Calculated properties

Q: What does LDA give for antifluorite K2Se (Fm-3m, #225) (under biaxial strain of +1.5% in the (001) plane)?
A: The mean electron effective mass is 0.30 m_e.

Task: estimate the r²SCAN+D3(BJ) result for NbS2Cl2 (C2/m, #12) (under uniaxial strain of -2.4% in the [100] direction, other dimensions fixed) (remark: doubtful).
Answer: mean electron effective mass 2.34 m_e

Q: What does PBEsol give for SrLaGaO4 (I4mm) (-1% uniaxial strain along [110])?
A: The mean electron effective mass is 0.64 m_e.

Q: What does mBJ give for Os4GeSi3 (R3, #146) (under biaxial strain of +3% in the (11-20) plane) (remark: doubtful)?
A: The mean electron effective mass is 1.24 m_e.

Task: estimate the PBE result for Ta3NbO10 (tantalum niobium oxide) (Amm2, #38) (under uniaxial strain of +1.5% in the [100] direction, other dimensions fixed).
Answer: mean electron effective mass 0.84 m_e

Q: What does rVV10 give for WMo3SeTe7 (P3m1) (+0.75% biaxial strain in the (0001) plane)?
A: The mean electron effective mass is 0.52 m_e.

Q: What does PBEsol+D3(BJ) give for MgCdZn2O4 (Amm2) (-1.2% biaxial strain in the (001) plane)?
A: The mean electron effective mass is 0.17 m_e.

Q: What does PBEsol give for cubic CsPbBr3 (Pm-3m)?
A: The mean electron effective mass is 0.19 m_e.

Q: What does WC give for Hf2ZrTiO8 (hafnium zirconium titanium oxide) (P2/m, #10) (+0.5% strain applied along the [001] axis)?
A: The mean electron effective mass is 1.45 m_e.

Task: estimate the PBE+D3 result for MgCl2 (magnesium chloride) (P4_2/mnm, #136) (under biaxial strain of +1% in the (001) plane).
Answer: mean electron effective mass 0.36 m_e

Task: estimate the r²SCAN+rVV10 result for Ba2PbZrO6 (P4/mmm).
Answer: mean electron effective mass 0.30 m_e

Task: estimate the optB88-vdW result for Ti3SiO8 (C2/m, #12) (in the Sn3SiO8 lattice) (remark: doubtful).
Answer: mean electron effective mass 1.11 m_e

Q: What does GFN1-xTB (tight binding) give for WMo3S8 (tungsten molybdenum sulfide) (P-6m2, #187) (-1.5% strain applied along the [11-20] axis) (remark: doubtful)?
A: The mean electron effective mass is 0.98 m_e.

Task: estimate the rSCAN result for MgZn4S3Se2 (R3m) (-1.6% biaxial strain in the (0001) plane).
Answer: mean electron effective mass 0.19 m_e

Task: estimate the LDA result for alpha-AlPO4.
Answer: mean electron effective mass 0.52 m_e

Q: What does LDA give for NaTaSO2 (P4/mmm, #123) (+2% biaxial strain parallel to (110), zero out-of-plane strain)?
A: The mean electron effective mass is 0.27 m_e.

Task: estimate the PBE+SOC result for Li2AsPS6 (Cm, #8) (under biaxial strain of +3% in the (100) plane).
Answer: mean electron effective mass 2.20 m_e

Task: estimate the rVV10 result for ScYAl2N4 (scandium yttrium aluminum nitride) (P-42m, #111).
Answer: mean electron effective mass 0.42 m_e

Task: estimate the PBEsol result for In2GaAlO6 (indium gallium aluminum oxide) (R3, #146) (+2.4% biaxial strain parallel to (0001), zero out-of-plane strain).
Answer: mean electron effective mass 0.19 m_e

Q: What does LDA give for GeSiN2O (Cc, #9)?
A: The mean electron effective mass is 0.47 m_e.

Q: What does PBEsol give for ZnInGaTe4 (zinc indium gallium telluride) (C2, #5) (remark: doubtful: it relaxed to a cell whose proportions differ from the given one's by over 8%)?
A: The mean electron effective mass is 0.09 m_e.

Task: estimate the PBEsol result for CdSnO3 (cadmium tin oxide) (C2/m, #12).
Answer: mean electron effective mass 0.17 m_e

Task: estimate the PBEsol result for Mg2ScTaO6 (magnesium scandium tantalum oxide) (P4/mmm, #123).
Answer: mean electron effective mass 0.30 m_e

Task: estimate the LDA result for InSbS3 (C2/m).
Answer: mean electron effective mass 0.32 m_e

Q: What does r2SCAN give for Mg3HgS4 (magnesium mercury sulfide) (P3m1, #156)?
A: The mean electron effective mass is 0.24 m_e.

Q: What does r2SCAN give for ScGa2N3 (scandium gallium nitride) (Imm2, #44)?
A: The mean electron effective mass is 0.31 m_e.

Q: What does PBE+D3(BJ) give for Cu2GaAlTe4 (copper gallium aluminum telluride) (I-4, #82) (+1.2% strain applied along the [100] axis)?
A: The mean electron effective mass is 0.05 m_e.

Q: What does PBEsol+D3(BJ) give for β-P4S5 ([100], [010] shear strain component = +1.8%) (remark: doubtful)?
A: The mean electron effective mass is 0.78 m_e.

Task: estimate the PBE result for Zn2As2O7 (C2/m, #12) (+2.4% biaxial strain parallel to (010), zero out-of-plane strain).
Answer: mean electron effective mass 0.26 m_e

Task: estimate the PBEsol result for Sc2ZnSiO6 (P2_1/c, #14).
Answer: mean electron effective mass 2.09 m_e

Q: What does PBEsol give for MgScGaO4 (R3m) (+3% biaxial strain in the (0001) plane)?
A: The mean electron effective mass is 0.41 m_e.

Q: What does GFN1-xTB (tight binding) give for Ge5Si (Imm2, #44) (remark: doubtful: the gap is so narrow that the bands may be inverted)?
A: The mean electron effective mass is 0.28 m_e.